[the study of a defect (r²SCAN, against HSE06's band edges)] K2NiF4-type Ba2O4Zr, hydrogen at an interstitial site (H_{i}): defect formation energy for a midgap Fermi level, minimized over the allowed atomic chemical potentials = 0.57 eV
[the study of a defect (r²SCAN+rVV10, against HSE06's band edges)] Ag2HgSe2SiTe2 in C2, no. 5, antimony dopant on a tellurium site (Sb_{Te}): defect formation energy for a midgap Fermi level, minimized over the allowed atomic chemical potentials = 0.71 eV
[the study of a defect (r²SCAN+rVV10, against HSE06's band edges)] Cd2Te3Zn in Cc, no. 9, silver dopant on a cadmium site (Ag_{Cd}): defect formation energy for a midgap Fermi level, minimized over the allowed atomic chemical potentials = 0.13 eV, formation energy of the defect on its preferred site (Fermi level at midgap, most favourable chemical potentials) = 0.13 eV
[the study of a defect (r²SCAN, against HSE06's band edges)] CdLu2O4 in Fd-3m, no. 227, oxygen monovacancy (V_{O}): defect formation energy for a midgap Fermi level, minimized over the allowed atomic chemical potentials = 1.53 eV
[the study of a defect (r²SCAN, against HSE06's band edges)] orthorhombic YF3 in Pnma, interstitial Mg: defect formation energy for a midgap Fermi level, minimized over the allowed atomic chemical potentials = -1.80 eV, interstitial E_f at EF = Eg/2 (elemental chemical potential) = -1.80 eV
[the study of a defect (r²SCAN+rVV10, against HSE06's band edges)] SnO in Pmn21, Tl on Sn's site: defect formation energy for a midgap Fermi level, minimized over the allowed atomic chemical potentials = 0.69 eV
[the study of a defect (r²SCAN+rVV10, against HSE06's band edges)] Ag2CdGeSeTe3 in Cm, no. 8, fluorine at an interstitial site (F_{i}): defect formation energy for a midgap Fermi level, minimized over the allowed atomic chemical potentials = 0.90 eV, interstitial E_f at EF = Eg/2 (elemental chemical potential) = -2.44 eV
[the study of a defect (r²SCAN, against HSE06's band edges)] Mg2O3Sr in Immm, no. 71, gold at an interstitial site (Au_{i}): defect formation energy for a midgap Fermi level, minimized over the allowed atomic chemical potentials = 4.06 eV, interstitial E_f at EF = Eg/2 (elemental chemical potential) = 4.06 eV
[the study of a defect (r²SCAN+rVV10, against HSE06's band edges)] Cu2HgSe2SiTe2 in C2, no. 5, nickel at an interstitial site (Ni_{i}): defect formation energy for a midgap Fermi level, minimized over the allowed atomic chemical potentials = 1.82 eV, interstitial E_f at EF = Eg/2 (elemental chemical potential) = 1.17 eV
[the study of a defect (r²SCAN, against HSE06's band edges)] O10Sn4Ti in P-1, no. 2, interstitial oxygen (O_{i}): defect formation energy for a midgap Fermi level, minimized over the allowed atomic chemical potentials = 3.30 eV, interstitial E_f at EF = Eg/2 (elemental chemical potential) = 2.20 eV
[the study of a defect (r²SCAN+rVV10, against HSE06's band edges)] As2DyK3S8 in C2/c, no. 15, hydrogen at an interstitial site (H_{i}): defect formation energy for a midgap Fermi level, minimized over the allowed atomic chemical potentials = 1.12 eV
[the study of a defect (r²SCAN, against HSE06's band edges)] Ag2CdS3SiTe in Cm, no. 8, indium dopant on a silicon site (In_{Si}): defect formation energy for a midgap Fermi level, minimized over the allowed atomic chemical potentials = 0.16 eV
[the study of a defect (r²SCAN, against HSE06's band edges)] CdCu2GeS2Te2 in C2, no. 5, zinc at an interstitial site (Zn_{i}): defect formation energy for a midgap Fermi level, minimized over the allowed atomic chemical potentials = 2.40 eV, interstitial E_f at EF = Eg/2 (elemental chemical potential) = 1.15 eV
[the study of a defect (r²SCAN, against HSE06's band edges, with one trapped carrier's self-interaction removed)] Bi3InO6 in R-3, interstitial Li: defect formation energy for a midgap Fermi level, minimized over the allowed atomic chemical potentials = 0.62 eV, interstitial E_f at EF = Eg/2 (elemental chemical potential) = -1.49 eV
[the study of a defect (r²SCAN, against HSE06's band edges)] MgO in Fm-3m, Au on Mg's site: defect formation energy for a midgap Fermi level, minimized over the allowed atomic chemical potentials = 3.62 eV
[the study of a defect (r²SCAN, against HSE06's band edges, with one trapped carrier's self-interaction removed)] Mg2GeO4 in Pnma, Sc on Ge's site: defect formation energy for a midgap Fermi level, minimized over the allowed atomic chemical potentials = 2.51 eV
[the study of a defect (r²SCAN, against HSE06's band edges)] Al4GeO8 in C2/m, no. 12, iron at an interstitial site (Fe_{i}): defect formation energy for a midgap Fermi level, minimized over the allowed atomic chemical potentials = 1.74 eV, interstitial E_f at EF = Eg/2 (elemental chemical potential) = 1.62 eV
[the study of a defect (r²SCAN, against HSE06's band edges)] ZrO2 in Pca21, interstitial Ga: defect formation energy for a midgap Fermi level, minimized over the allowed atomic chemical potentials = 2.78 eV, interstitial E_f at EF = Eg/2 (elemental chemical potential) = 2.78 eV
[the study of a defect (r²SCAN+rVV10, against HSE06's band edges)] Sb2SiTe4 in R-3m, no. 166, gold at an interstitial site (Au_{i}): defect formation energy for a midgap Fermi level, minimized over the allowed atomic chemical potentials = 1.31 eV, interstitial E_f at EF = Eg/2 (elemental chemical potential) = 1.14 eV
[the study of a defect (r²SCAN+rVV10, against HSE06's band edges)] Er3F5O2 in Pnma, no. 62, hydrogen at an interstitial site (H_{i}): defect formation energy for a midgap Fermi level, minimized over the allowed atomic chemical potentials = 1.78 eV
[the study of a defect (r²SCAN, against HSE06's band edges, with one trapped carrier's self-interaction removed)] BiO6Y3 in R-3, no. 148, strontium dopant on an yttrium site (Sr_{Y}): defect formation energy for a midgap Fermi level, minimized over the allowed atomic chemical potentials = -0.97 eV
[the study of a defect (r²SCAN+rVV10, against HSE06's band edges, with one trapped carrier's self-interaction removed)] CdMg2Te5Zn2 in I-4m2, no. 119, gold dopant on a zinc site (Au_{Zn}): defect formation energy for a midgap Fermi level, minimized over the allowed atomic chemical potentials = 0.43 eV, formation energy of the defect on its preferred site (Fermi level at midgap, most favourable chemical potentials) = 0.43 eV
[the study of a defect (r²SCAN, against HSE06's band edges)] Hf3O8Sr2 in C2/m, no. 12, cobalt at an interstitial site (Co_{i}): defect formation energy for a midgap Fermi level, minimized over the allowed atomic chemical potentials = 1.62 eV, interstitial E_f at EF = Eg/2 (elemental chemical potential) = 1.62 eV
[the study of a defect (r²SCAN, against HSE06's band edges, with one trapped carrier's self-interaction removed)] BaO12Sr3Ti4 in I4mm, no. 107, lutetium dopant on a titanium site (Lu_{Ti}): defect formation energy for a midgap Fermi level, minimized over the allowed atomic chemical potentials = 0.86 eV
[the study of a defect (r²SCAN, against HSE06's band edges)] zircon-type ScPO4 in I41/amd, interstitial Fe: defect formation energy for a midgap Fermi level, minimized over the allowed atomic chemical potentials = 3.39 eV, interstitial E_f at EF = Eg/2 (elemental chemical potential) = 3.39 eV
[the study of a defect (r²SCAN, against HSE06's band edges)] Cl8LiNb3 in Cmce, no. 64, hydrogen at an interstitial site (H_{i}): defect formation energy for a midgap Fermi level, minimized over the allowed atomic chemical potentials = 0.95 eV
[the study of a defect (r²SCAN, against HSE06's band edges)] YBiO3 in R3c, interstitial S: defect formation energy for a midgap Fermi level, minimized over the allowed atomic chemical potentials = 2.98 eV, interstitial E_f at EF = Eg/2 (elemental chemical potential) = 2.23 eV
[the study of a defect (r²SCAN, against HSE06's band edges, with one trapped carrier's self-interaction removed)] O6TiZr2 in P4_2/mnm, no. 136, gallium dopant on a titanium site (Ga_{Ti}): defect formation energy for a midgap Fermi level, minimized over the allowed atomic chemical potentials = 0.36 eV
[the study of a defect (r²SCAN+rVV10, against HSE06's band edges)] anti-Ruddlesden–Popper Bi2Ca4O, fluorine at an interstitial site (F_{i}): defect formation energy for a midgap Fermi level, minimized over the allowed atomic chemical potentials = 1.19 eV, interstitial E_f at EF = Eg/2 (elemental chemical potential) = -4.34 eV
[the study of a defect (r²SCAN, against HSE06's band edges, with one trapped carrier's self-interaction removed)] CdBe2Se3 in Fdd2, interstitial Cl: defect formation energy for a midgap Fermi level, minimized over the allowed atomic chemical potentials = 2.62 eV, interstitial E_f at EF = Eg/2 (elemental chemical potential) = 1.08 eV
[the study of a defect (r²SCAN, against HSE06's band edges)] SrAl2O4 in P63, interstitial Li: defect formation energy for a midgap Fermi level, minimized over the allowed atomic chemical potentials = -1.41 eV, interstitial E_f at EF = Eg/2 (elemental chemical potential) = -2.06 eV
[the study of a defect (r²SCAN, against HSE06's band edges)] CdCuGaS3 in Cm, no. 8, zinc dopant on a gallium site (Zn_{Ga}): defect formation energy for a midgap Fermi level, minimized over the allowed atomic chemical potentials = -0.02 eV, formation energy of the defect on its preferred site (Fermi level at midgap, most favourable chemical potentials) = -0.02 eV